Simulation summary

Calculations on an As atom (bonded to 3 Cl, and to Cu of the surface) of intact adsorbed AsCl3 on clean Cu(111) (adsorbed at a surface density of 1.14 × 10¹⁴ per cm²) with r2SCAN+rVV10 (remark: at best metastable, as a reacted form is lower) yield a distance from As to its nearest bonded Cl neighbour of 2.21 Å, a maximum As–Cl bond length of 2.32 Å, an adsorbate–substrate bond distance d(As–Cu) of 2.32 Å and a height relative to the topmost heavy atom of the surface before adsorption of 2.3 Å.